Calculated properties

Q: What does PBEsol give for trigonal CoAg3Au3In5 (P3m1, #156)?
A: The formation energy is 0.07 eV per atom.